Computed values

Mo<sub>2</sub>WTe<sub>2</sub>O<sub>15</sub> (space group R3c) by r²SCAN, of the electrons alone, at long wavelengths → refractive index n 2.550, birefringence Δn 0.023